Calculated properties

Formula  Symmetry  Functional  K0 [GPa]
HgGa4Sb4Te  Cm  r2SCAN+rVV10  52
cubic CsGaO2  Fd-3m  DFT-r2SCAN  92
tetragonal PrIrP  I4_1md  DFT-r2SCAN  145
tetragonal AuBe15Ge16P32  P-4  DFT-r2SCAN  91
hexagonal thorium disilicide  P6/mmm  DFT-r2SCAN  114
orthorhombic CaAuGe  Pnma  DFT-r2SCAN  75
cubic Tm3Pd8Sb4  Fm-3m  DFT-PBEsol  137
tetragonal MgTaPt6  P4/mmm  DFT-r2SCAN  238
G-phase Mg6Ni16Si7  -  DFT-r2SCAN  166
KZrS2  R-3m  DFT-r2SCAN  61
2H-barium cobaltite  -  r2SCAN+rVV10  108
monoclinic Sr7MgW16O48  C2/m  r2SCAN+U  104
Ti5Si2C3 MAX phase  -  DFT-r2SCAN  185
orthorhombic NdNi4Si  Cmmm  DFT-r2SCAN  159
ScGa  Cmcm  DFT-r2SCAN  83
orthorhombic Y2NiIn2Sn4  Cmmm  r2SCAN+rVV10  70